According to HSE12s, CaNiC in P42/mmc (on the lattice of CaNiN) has a lowest optical phonon at the zone centre (negative if imaginary) of 108.9 cm⁻¹.